DFT results

| crystal | system | theory | remark | Franck–Condon (vertical) transition level from charge 0 to -1, above E$_{v}$ of a-La$_{2}$O$_{3}$ [eV] | reorganization energy in the final charge state, q = 0 → -1 [eV] | Franck–Condon (vertical) transition level from charge -1 to 0, above E$_{v}$ of a-La$_{2}$O$_{3}$ [eV] | reorganization energy in the final charge state, q = -1 → 0 [eV] | mass-weighted distortion ΔQ (0/-1) [amu^½ Å] |
|---|---|---|---|---|---|---|---|---|
| interstitial H near the a-La$_{2}$O$_{3}$/a-HfO$_{2}$ interface | amorphous HfO$_{2}$ layer, 3.8 Å away from interface 1, bonded to 1 oxygen when the charge is +1, and to 2 hafnium and 2 lanthanum when it is -1 | HSE06 | one site in one model; a metastable level; its depth differs with its charge; this method missed its lab check; includes rebonding | 3.98 | 2.92 | -0.07 | 1.13 | 20.8 |